Computed values

## Al₃Pd₂Nb (P4/mmm, no. 123), vanadium-for-Nb substitution, site fraction 1/4
r²SCAN results
density of states within about 0.4 eV of the Fermi energy: 0.362 states/eV per atom

## Mg2TaPd9 (P4/mmm), neutral H interstitial, 24-atom cell, from the pure elements
r2SCAN+SOC results
remark: doubtful: it includes the strain energy of another functional's geometry
E_f: -0.5 eV

## Ni₃Cu₄Mo (Pmm2, no. 25)
GGA-PBEsol results
theoretical energy gap: 0.0 eV

## Y₂MgF₈(001) surface (C2/m, no. 12), thickness t = 4.3 Å
HISS results
theoretical energy gap: 10.4 eV